Calculated properties

Compound & Case & Functional & Remark & Change in apparent activation energy relative to the clean surface, both measured from the gas phase [eV] \\
\hline
the reaction Ru(Me-amd)2(CO)2* → Ru(Me-amd)2(CO)* + CO* on Ru(0001) precovered with 7.5 O per nm² & 1.59 nm² cell, Me-amd: N,N'-dimethylacetamidinate & optB88-vdW//rev-vdW-DF2 & the same calculation in rev-vdW-DF2 missed its lab check on clean surfaces' barriers; the barrier may be far too high, as the path may not begin at the reactant's lowest pose; the clean surface was searched harder than the layer & 1.68 \\
NH3* decomposition to NH2* + H* over Ir(211) in the presence of coadsorbed ethylcyclopentadienyl (EtCp) at 1.6 nm⁻² & supercell area of 1.82 nm² & rev-vdW-DF2 & this method missed its lab check on clean surfaces' barriers; the clean surface's cell may differ in width & 0.30 \\
the reaction CH3CH2OH* → CH2CH2OH* + H* on Mo(110) precovered with 2.9 (CH3)3CN per nm² & 1.75 nm² cell & optB88-vdW//rev-vdW-DF2 & the same calculation in rev-vdW-DF2 missed its lab check on clean surfaces' barriers; the clean surface's cell may differ in width & 0.61 \\
reaction Rh(MeCp)(chd)* → Rh(cyclo[C(CH2)CHCHCHCH])(chd)* + H* on Rh(111) precovered with 7.6 O per nm² & 1.57 nm² cell, chd: 1,3-cyclohexadiene & optB88-vdW//rev-vdW-DF2 & the same calculation in rev-vdW-DF2 missed its lab check on clean surfaces' barriers; the layer has a lower arrangement that the search missed; the barrier may be too high, as the path starts above the reactants' lowest state; the layer rearranges into a higher form than its reference, and a lower one may exist; the search may have missed a lower arrangement of the layer; it binds differently on the clean surface & 0.68 \\